Calculated properties

TiHfSc4O10 [#8], point defect Cd_{Sc} (site 1 of 4), on 1 of 12 sublattice sites
functional: N12
net spin moment of the cell: 1 μB
largest spin moment on one atom: 0.442 μB

heterogenite-3R (HCoO2), point defect V_{H} (q = 0), simulation box of 64 atoms
functional: HSE
net spin moment of the cell: 1 μB

ScY3O6 [#148], point defect Ni_{Sc} (site 1 of 2), on 1 of 4 sublattice sites
functional: r2SCAN+rVV10
net spin moment of the cell: 3 μB
largest spin moment on one atom: 2.062 μB

Ba5Ta4O15 [P-3m1], Na substituting for Ba (site 1 of 3), 1 in 5
functional: HISS
remark: doubtful
net spin moment of the cell: 1 μB